Computed values

compound & space group & functional & cell volume per atom [A^3/atom] \\
\hline
GdMg4Cu2Cd & Immm & r²SCAN & 20.3 \\